Simulation summary

Crystal; Space group; System; Functional; Remark; Activation energy for dissociative chemisorption of CO(g) (ML potential energies and geometries) [eV]
(131)-oriented orthorhombic MnNi5 surface; Cmmm; -; PET-MAD, on structures that it relaxed and DFT didn't; on (131), with the saddle 0.27 eV below the gas; 0.00
(001)-oriented orthorhombic Zr2AlSi surface; Amm2; -; PET-MAD, on structures that it relaxed and DFT didn't; on the first side of (001), with the saddle 1.11 eV below the gas; 0.00
TiPdSi; Pnma; (210) surface; PET-MAD, on structures that it relaxed and DFT didn't; on (210), with the saddle 0.28 eV below the gas; 0.00
(001)-oriented orthorhombic Zr2TiRh3 surface; Immm; -; PET-MAD, on structures that it relaxed and DFT didn't; on (001), with the saddle 0.45 eV below the gas; 0.00